First-principles data

With r2SCAN, we obtain for CoO₄Rh [Fdd2] a mass per unit volume of 6.63 g/cm3, a formation energy with respect to competing phases of 15 meV atom⁻¹, an E_coh per atom of 4.61 eV per atom and a Fermi-level density of states of 0.28 per eV per atom. Calculations on CsPbCl3 [P4/mbm] with r2SCAN+rVV10 yield a mass per unit volume of 4.28 g/cm3, a formation energy with respect to competing phases of 13 meV atom⁻¹ and an E_coh per atom of 3.39 eV per atom. Experimentally, CsPbCl3 (cubic perovskite, Pm-3m) has a density of 4.168 g/cm³ (323 K, X-ray density). Calculations on Co₇O₈ [I4̄m2] with r2SCAN+U yield a mass per unit volume of 4.85 g/cm3 and a formation energy with respect to competing phases of 171 meV atom⁻¹. Calculations on Mn₂N₄Sb₃Th₄ [I4/mmm] with r2SCAN yield a mass per unit volume of 8.52 g/cm3, a formation energy with respect to competing phases of -59 meV atom⁻¹, an E_coh per atom of 5.83 eV per atom and a Fermi-level density of states of 0.16 per eV per atom. Calculations on MgP₄ [P2₁/c] with LAK yield a mass per unit volume of 2.46 g/cm3 and a formation energy with respect to competing phases of -90 meV atom⁻¹. Experimentally, it has a density of 2.56 g/cm³ (CdP4 type, powder, directly measured density). Calculations on AgAuPS3 [C2] with r2SCAN+D4 yield a mass per unit volume of 5.53 g/cm3 and a formation energy with respect to competing phases of -3 meV atom⁻¹. Calculations on Al₂O₆SrTh [Pmma] with r2SCAN yield a mass per unit volume of 7.24 g/cm3 and an E_coh per atom of 6.75 eV per atom. Calculations on K₂Ni₃Se₄ [Fddd] with r2SCAN+rVV10 yield a mass per unit volume of 4.67 g/cm3, a formation energy with respect to competing phases of -34 meV atom⁻¹ and an E_coh per atom of 3.78 eV per atom.